When Ba4BiSbO (Cmcm) is calculated with r2SCAN+rVV10, the hole mass (along a) is 0.26 m_e, the hole mass (along c) is 0.26 m_e and the hole mass (along b) is 9.7 m_e.
We ran r2SCAN+rVV10 on trigonal TiKRbCl₆ (P312, no. 149) and found that its hole mass (along c) is 7.8 m_e.
When monoclinic BiAgGe₂S₆ (C2/c, no. 15) is calculated with r2SCAN, the hole mass (at 6° from the normal to the bc plane) is 0.54 m_e, the hole mass (along b) is 1.1 m_e and the hole mass (at 6° from c) is 2.0 m_e.
We ran r2SCAN+U on monoclinic VTiY₂O₆ (P2₁/c, no. 14) and found that its hole mass (along b) is 3.2 m_e, its hole mass (at 3° from c) is 8.8 m_e and its hole mass (at 3° from the normal to the bc plane) is 9.3 m_e.
We ran r2SCAN+rVV10 on monoclinic Np₂MnTl₂S₆ (C2/m, no. 12) and found that its hole mass (at 2° from [101]) is 3.3 m_e, its hole mass (along b) is 5.2 m_e and its hole mass (at 7° from [10−1]) is 6.8 m_e.
We ran r2SCAN+rVV10 on CsKAu4P2 (I-4m2) and found that its hole mass (in the ab plane) is 0.36 m_e and its hole mass (along c) is 1.9 m_e.
We ran r2SCAN+rVV10 on tetragonal Li₂Cs₃Br₃Cl₂ (I4/mmm, no. 139) and found that its hole mass (in the ab plane) is 1.4 m_e.
We ran r2SCAN on high-temperature Ba₃YB₃O₉ and found that its hole mass (in the ab plane) is 7.1 m_e and its hole mass (along c) is 5.5 m_e.